Computed values

At the r2SCAN level, Ag₆AlF₁₂ in R3̄ shows a magnetisation of 0.13 T and a spin polarisation at Fermi level of -100 %.
At the r2SCAN level, B₂Mg₂NiRh₅ in P4/mbm shows a magnetisation of 0.14 T and a spin polarisation at Fermi level of -9 %.
According to r2SCAN, MnFeGa in P63/mmc has a magnetisation of 1.73 T and a spin polarisation at Fermi level of -16 %.
According to r2SCAN, PdRh₂Sc₆ in Fmmm has a magnetisation of 0.22 T and a spin polarisation at Fermi level of 28 %.
At the r²SCAN+U level, Ca₆Fe₇O₂₄V₃ in I4̄3d shows a magnetisation of 0.12 T. In the lab, Ca3Fe2(Fe1.5V1.5)O12 (alloy, garnet, Ia-3d) shows a saturation moment per atom of 0.115 μB (ceramic, extrapolated to 0 K).
At the r2SCAN level, Co₂CuSc₄Zn in R3̄m shows a magnetisation of 0.075 T and a spin polarisation at Fermi level of 11 %.
According to r2SCAN, Co₇Cr in Fm3̄m has a magnetisation of 1.15 T and a spin polarisation at Fermi level of -83 %.
According to r2SCAN, Ni₆PdPt₃ in P2₁/m has a magnetisation of 0.62 T and a spin polarisation at Fermi level of -66 %.
According to r²SCAN+U, juangodoyite Na2Cu(CO3)2 in P21/c has a magnetisation of 0.092 T.
At the r²SCAN+U level, Ba₅O₁₅TaTi₄ in Cmmm shows a magnetisation of 0.036 T and a spin polarisation at Fermi level of 92 %.
According to r²SCAN+U+rVV10, KCrBrCl2 in P4/mmm has a magnetisation of 0.37 T and a spin polarisation at Fermi level of 100 %.
According to r²SCAN+U+rVV10, Br₆Cs₃V in R3̄c has a magnetisation of 0.058 T.
According to r²SCAN+U, K₄O₁₂Pu₃Rb in I4/m has a magnetisation of 0.18 T.
At the r2SCAN level, Pt₂SnU₂ in P4₂/mnm shows a magnetisation of 0.009 T and a spin polarisation at Fermi level of -23 %.
At the r2SCAN level, Li3Pu2TiS6 in C2/m shows a magnetisation of 0.54 T.
At the r²SCAN+U level, Cs₂K₃O₆Pu in C2/m shows a magnetisation of 0.047 T.
At the r2SCAN level, Co₇Y₃Zn₂ in R3̄m shows a magnetisation of 0.57 T and a spin polarisation at Fermi level of -39 %.
According to r2SCAN, Co3Al in P4/mmm has a magnetisation of 1.24 T and a spin polarisation at Fermi level of -34 %.
At the r²SCAN+U level, CuMn₂O₂₄P₆Ti₃ in P1 shows a magnetisation of 0.24 T.
At the r²SCAN+U level, SrNiCoF6 in P-31c shows a magnetisation of 0.46 T.
According to r2SCAN, MnS₂Sn in R3̄m has a magnetisation of 0.52 T and a spin polarisation at Fermi level of 73 %.
At the r2SCAN level, Ir₂La₂Y₃ in C2/m shows a magnetisation of 0.019 T and a spin polarisation at Fermi level of 10 %.
According to r2SCAN, F₇Fr₃Rh in P4/mbm has a magnetisation of 0.049 T.
According to r2SCAN, CoGa₂MnPt₂Ti₂ in P4̄m2 has a magnetisation of 0.13 T and a spin polarisation at Fermi level of -39 %.